1. Ca₃CdSn₃ (space group #12): DFT-r2SCAN net magnetization 0.00 μB per atom
2. T2-MgAl₂C₂ (space group #164): r2SCAN+rVV10 net magnetization 0.00 μB per atom
3. Tl5Hg2Te5 (space group C2/m): DFT-r2SCAN net magnetization 0.00 μB per atom
4. ZrHg (space group #123): DFT-r2SCAN (remark: the magnetic order is undecided) net magnetization 0.00 μB per atom
5. eta-W₃Fe₃C: DFT-r2SCAN net magnetization 1.09 μB per atom
6. AuPb₃ (space group #121): DFT-r2SCAN net magnetization 0.00 μB per atom
7. Nb₃Se₂ (space group #139): DFT-r2SCAN net magnetization 0.00 μB per atom
8. Ba₆Ni₂₅S₂₇ (space group #221): DFT-r2SCAN (remark: the magnetic order is undecided) net magnetization 0.01 μB per atom